DFT results

Q: What does r2SCAN give for CaAg3In2 in P63/mmc?
A: The mean Bader charge (Ca) is 1.40 e, the mean Bader charge (Ag) is -0.55 e and the mean Bader charge (In) is 0.12 e.